DFT results

At the PET-MAD-S 1.6 (machine-learned potential) level, an ordered Cd₀.₅Zn₀.₅S₀.₅Se₀.₅(112̄0) slab (space group #160) (slab thickness = 6.1 Å) shows a surface energy of 0.47 J/m².

According to GGA-PBEsol, a PtPdTe₄(001) slab (space group #14) (slab thickness = 9.9 Å) has a surface energy of 0.45 J/m².

At the r²SCAN level, the (0001) surface of TaGeSi (space group P3212) (6.7 Å film) (remark: doubtful: it includes the strain energy of another functional's geometry) shows a surface energy of 2.18 J/m².

According to optB86b-vdW, the (001) surface of HfZr2N3 (space group Immm) (19.3 Å film) (remark: doubtful: it includes the strain energy of another functional's geometry) has a surface energy of 2.95 J/m².

At the GGA-PBE level, a HfTi₂N₃(110) slab (space group #139) (slab thickness = 4.4 Å) shows a surface energy of 1.36 J/m².

At the PET-OMAD-S+D3(BJ) (machine-learned potential) level, the (11-20) surface of GaBNP (space group R3m) (6.4 Å film) shows a surface energy of 1.84 J/m².

According to GGA-PBEsol, the (11-20) surface of Pb2SnSe3 (space group P-3m1) (6.4 Å film) has a surface energy of 0.56 J/m².

According to r²SCAN, the (100) surface of Fe2Ni (space group C2/m) (6.1 Å film) (remark: doubtful: it includes the strain energy of another functional's geometry) has a surface energy of 2.16 J/m².

According to RPBE, a Hf₂RuNi(110) slab (space group #123) (slab thickness = 9.1 Å) (remark: doubtful: it includes the strain energy of another functional's geometry) has a surface energy of 1.61 J/m².

At the r2SCAN+D4 level, a silver diphosphide(001) slab (space group #14) (slab thickness = 14.5 Å) (remark: doubtful: it includes the strain energy of another functional's geometry) shows a surface energy of 1.23 J/m².

According to PW91, the (110) surface of Mo (space group Im-3m) (17.9 Å film) (remark: doubtful: it includes the strain energy of another functional's geometry) has a surface energy of 2.89 J/m². Experiment gives Mo (Im-3m) a mean surface energy of 1.96 J/m² (solid-vapor, at the melting point).

At the PBE+D3(BJ) level, the (010) surface of MgIn2Sb (space group Cm) (4.1 Å film) (remark: doubtful: it includes the strain energy of another functional's geometry) shows a surface energy of 0.68 J/m².